DFT results

According to r2SCAN+D3(BJ)+SOC, neutral v_S in AlAgGeS4 (space group I-4) (35-atom cell, from the pure elements) (remark: doubtful: it includes the strain energy of another functional's geometry) has a formation energy of 2.63 eV. At the DFT-LDA level, neutral v_Ag (site 5 of 7) in Al3Ag7 (space group P1) (30-atom cell, Al-rich) (remark: doubtful: it includes the strain energy of another functional's geometry) shows a formation energy of 1.14 eV. At the DFT-LDA level, neutral v_B in Pt2CaB2C (space group I4/mmm) (30-atom cell, from the pure elements) (remark: doubtful: it includes the strain energy of another functional's geometry) shows a formation energy of 3.27 eV. At the r2SCAN+rVV10 level, neutral v_Mn in MnNaCs2H6 (space group P-3m1) (60-atom cell, from the pure elements) shows a formation energy of 1.92 eV. At the SevenNet-l3i5 (machine-learned potential) level, neutral v_Co in Al3CuCo (space group R3m) (35-atom cell, from the pure elements) shows a formation energy of 1.01 eV. At the mBEEF level, a neutral B vacancy (site 1 of 2) in Ca4PrB3O10 (space group Cm) (36-atom cell, from the pure elements) (remark: doubtful: it includes the strain energy of another functional's geometry) shows a formation energy of 7.95 eV. According to DFT-LDA, neutral S_Mo in MoW3S8 (space group P-6m2) (48-atom cell, from the pure elements) (remark: doubtful: it includes the strain energy of another functional's geometry) has a formation energy of 5.68 eV. At the HSE level, a neutral Ag-on-Y antisite (site 2 of 3) in CaY3Ag4 (space group P4/mmm) (32-atom cell, from the pure elements) (remark: doubtful: it includes the strain energy of another functional's geometry) shows a formation energy of 0.84 eV. According to GGA-PBEsol, neutral v_Hf (8-fold site) in Pd3MoHf4 (space group P4/mmm) (32-atom cell, from the pure elements) has a formation energy of 2.11 eV. At the DFT-LDA level, neutral Mg_i in Sc2La5Mg (space group I4mm) (32-atom cell, from the pure elements) (remark: doubtful: it includes the strain energy of another functional's geometry) shows a formation energy of 1.03 eV. According to WC, neutral Mg_Rh in In3RhMg2 (space group Pmma) (24-atom cell, from the pure elements) (remark: doubtful: it includes the strain energy of another functional's geometry) has a formation energy of 2.02 eV. At the SevenNet-l3i5 (machine-learned potential) level, neutral Cu_In in SnInCu (space group P4/nmm) (24-atom cell, from the pure elements) shows a formation energy of 0.57 eV. According to DFT-LDA, a neutral P interstitial in Y3PS2 (space group P-3m1) (24-atom cell, from the pure elements) (remark: doubtful: it includes the strain energy of another functional's geometry) has a formation energy of 1.90 eV. According to r2SCAN+D3(BJ), neutral Va_O (site 8 of 10) in V2NbTaO10 (space group P1) (28-atom cell, from the pure elements) (remark: doubtful: it includes the strain energy of another functional's geometry) has a formation energy of 1.90 eV. At the AM05 level, a neutral Si vacancy (site 4 of 7) in Ge9Si7 (space group Pmm2) (32-atom cell, Ge-rich) (remark: doubtful: it includes the strain energy of another functional's geometry) shows a formation energy of 2.53 eV. According to SevenNet-l3i5 (machine-learned potential), a neutral Cu interstitial in RuGaF6 (space group R-3) (32-atom cell, from the pure elements) has a formation energy of 1.57 eV.